surface dissociation step CO(ad) → C(ad) + O(ad) on HfN(100), Hf/N termination | r2SCAN+rVV10//rev-vdW-DF2 (remark: the same calculation in rev-vdW-DF2 missed its lab check; the barrier may be too low, as DFT didn't follow the whole path) | activation energy (E<sub>a</sub>) relative to the adsorbed reactant state: 0.59 eV | transition-state level on the energy profile, with the gas-phase reactant as zero: -0.69 eV